Calculated properties

Q: What does r²SCAN+rVV10 give for the (010) surface of SrHOI (space group Pnma) (10.5 Å film)?
A: The computed direct band gap is 3.989 eV.